DFT results

formula, symmetry, system, method, remark, highest zone-center phonon frequency [cm-1]
tetragonal AlFe2MoN, #123, -, PBEsol, without LO-TO splitting, 607
rhombohedral Ba2Rh2Zn, #166, -, r2SCAN, without LO-TO splitting, 207
SrAl2S4, I422, -, PBEsol+D3(BJ), without LO-TO splitting, 522
tetragonal BiPb2Sr, #123, "biaxially strained by +1.6% in the (110) plane, cell otherwise fixed", PET-OMat-S (machine-learned potential), without LO-TO splitting, 109
triclinic BaCu2S3SeSi, #1, lattice parameters set to BaCu2GeS3Se values, PBEsol, without LO-TO splitting, 493
In4SbPBi2, I-4, +2% biaxial strain in the (001) plane, PBEsol, without LO-TO splitting, 279
ScSnSbTe4, R3m, "+2% uniaxial strain along [0001], other dimensions held", r²SCAN+rVV10, without LO-TO splitting, 231
Al5Sb3As2, Cm, +2.25% biaxial strain in the (001) plane, HSE06, without LO-TO splitting, 341
D1a Ni4W, -, "ε_[110] = +1.2%, uniaxial", MEAM (force field), without LO-TO splitting, 305
D022 TaAl3, I4/mmm, -0.5% biaxial strain in the (100) plane, EAM (force field), without LO-TO splitting, 274
rhombohedral AlH3Na3Sb3Sc2, #146, -, PBEsol, without LO-TO splitting, 1514
trigonal As3GaIn5Sb3, #156, -, PET-MAD-S 1.6 (machine-learned potential), without LO-TO splitting, 248
tetragonal Al4Cr3Fe, #123, -, PET-OMat-S (machine-learned potential), not the ground state; without LO-TO splitting, 344
YAgOS, R-3m, on the lattice of YAgOSe, MACE-MPA-0 (machine-learned potential), without LO-TO splitting, 454
rhombohedral Al5AsPSb3, #160, -, SevenNet-0 (machine-learned potential), without LO-TO splitting, 407
rhombohedral Br6CdPbTl2, #146, -, PBEsol, without LO-TO splitting, 159
tetragonal Cd2Mg2Se5Zn, #119, -, r2SCAN, without LO-TO splitting, 328
tetragonal Be2MgS4Zn, #111, under biaxial strain of +1% in the (001) plane, SevenNet-0 (machine-learned potential), without LO-TO splitting, 523
Hg3As2I2, P-1, -, rVV10, doubtful: it relaxed to a cell whose proportions differ from the given one's by over 8%; without LO-TO splitting, 208
tetragonal CuPd2Sn, #139, "biaxially strained by -4.5% in the (010) plane, cell otherwise fixed", MACE-MPA-0 (machine-learned potential), without LO-TO splitting, 234
hexagonal NZr, #189, -, LDA, without LO-TO splitting, 692
CuPt-ordered AlInP2, #160, under biaxial strain of -3% in the (0001) plane, PET-OMat-S+D3(BJ) (machine-learned potential), without LO-TO splitting, 437
omega-Ti, -, -, PBEsol, without LO-TO splitting, 224
KNaCdSnS4, I-4, -, vdW-DF-cx, doubtful: it relaxed to a cell whose proportions differ from the given one's by over 8%; without LO-TO splitting, 344